DFT results

α-cristobalite SiO2(101) slab bearing 4.9 single silanols (≡Si-OH) per square nanometer of surface, band of the rock of CH3 bonded to N (the 2nd highest in wavenumber of 3 such; 3 modes per cell) at the reacting site after the step B-O-H* + Hf(NMe2)4 → B-O-Hf(NMe2)3* + HNMe2 (earlier: BCl3 binds at O-H and loses Cl as HCl, then H2O replaces the grafted group's Cl with OH, releasing HCl (twice)), cell area 1.6 nm²; r²SCAN+rVV10 (remark: not checked against measurements; the product may have lower forms); IR intensity per cell with the field normal to the surface 1.9 km/mol